| compound | symmetry | case | theory | remark | result | expt. |
|---|---|---|---|---|---|---|
| HfBr2I2 | P-1, triclinic | tellurium-on-iodine substitution, 1 in 12 | r2SCAN+D3(BJ)-ATM | - | calculated maximum gap around the Fermi energy 1.597 eV; calculated E_gap (HOMO-LUMO) 0.888 eV | - |
| ordered CdSe0.625Te0.375 | P3m1, trigonal | neutral selenium self-interstitial, 48-atom cell | hybrid DFT (HSE06) | - | calculated maximum gap around the Fermi energy 0.835 eV; calculated E_gap (HOMO-LUMO) 0.835 eV | - |
| ordered Ga0.75Al0.25Sb | P-4m2, tetragonal | indium-on-gallium substitution (site 1 of 2), 1 in 12 | MS1 | - | calculated maximum gap around the Fermi energy 0.419 eV; calculated E_gap (HOMO-LUMO) 0.419 eV | - |
| Zn3Se2Te | Imm2, orthorhombic | arsenic-on-selenium substitution, 1 in 10 | hybrid DFT (HSE06) | - | calculated maximum gap around the Fermi energy 1.987 eV; calculated E_gap (HOMO-LUMO) 0.000 eV | - |
| YHBrI | P-6m2, hexagonal | hafnium-on-yttrium substitution (site 2 of 2), 1 in 8 | HSE06+D3(BJ) | - | calculated maximum gap around the Fermi energy 3.231 eV; calculated E_gap (HOMO-LUMO) 0.217 eV; total spin magnetic moment of the cell 1 μB; largest atomic spin magnetic moment 0.386 μB | - |
| AlB2P2As | P21, monoclinic | - | LAK | - | calculated maximum gap around the Fermi energy 0.848 eV; calculated E_gap (HOMO-LUMO) 0.848 eV | - |
| InAl2AsSb2 | Imm2 | Si substituting for Al, 1 in 18 | hybrid DFT (HSE06) | - | calculated maximum gap around the Fermi energy 1.098 eV; calculated E_gap (HOMO-LUMO) 0.000 eV | - |
| monoclinic dibarium magnesium disilicate | - | iron-on-silicon substitution, 1 in 8 | HISS | doubtful: the cell isn't fully relaxed | calculated maximum gap around the Fermi energy 3.279 eV; calculated E_gap (HOMO-LUMO) 3.279 eV; total spin magnetic moment of the cell 4 μB; largest atomic spin magnetic moment 3.143 μB | Ba2MgSi2O7 (phase not stated): band gap 7.44 eV (approximate, host of Eu-doped phosphor, photoluminescence excitation) |
| In3Al5N8 | Cm | Sn substituting for Al (site 4 of 5), 1 in 10 | DFT-LDA | - | calculated maximum gap around the Fermi energy 1.370 eV; calculated E_gap (HOMO-LUMO) 0.000 eV | - |
| HgZn2S3 | R3 | Te substituting for S (site 2 of 4), 1 in 24 | DFT (r2SCAN) | - | calculated maximum gap around the Fermi energy 1.338 eV; calculated E_gap (HOMO-LUMO) 1.338 eV | - |
| RaAlO6I | P312, trigonal | neutral oxygen self-interstitial, 27-atom cell | TASK | doubtful: the cell's symmetry or starting geometry may have kept it from a lower structure | calculated maximum gap around the Fermi energy 3.377 eV; calculated E_gap (HOMO-LUMO) 0.000 eV | - |
| ordered RbAsS0.5Se1.5 | P1, triclinic | - | hybrid DFT (HSE06) | - | calculated maximum gap around the Fermi energy 2.313 eV; calculated E_gap (HOMO-LUMO) 2.313 eV | - |
| tetragonal strontium hafnium oxide | - | titanium-on-hafnium substitution, 1 in 6 | hybrid DFT (HSE06) | - | calculated maximum gap around the Fermi energy 4.353 eV; calculated E_gap (HOMO-LUMO) 4.353 eV | undoped SrHfO3 (cubic perovskite, Pm-3m): band gap 6.1 eV |
| ordered ZnS0.1Te0.9 | Cm, monoclinic | iodine-on-tellurium substitution (site 9 of 9), 11.1% I | hybrid DFT (HSE06) | - | calculated maximum gap around the Fermi energy 1.487 eV; calculated E_gap (HOMO-LUMO) 0.000 eV | - |
| Li5HF4 | R-3m, rhombohedral | chlorine-on-fluorine substitution (site 1 of 2), 1 in 16 | DFT (PBEsol) | - | calculated maximum gap around the Fermi energy 4.835 eV; calculated E_gap (HOMO-LUMO) 4.835 eV | - |
| CaH2O2 | P-3m1, trigonal | neutral calcium vacancy defect, 45-atom cell | rVV10 | - | calculated maximum gap around the Fermi energy 4.026 eV; calculated E_gap (HOMO-LUMO) 0.000 eV | - |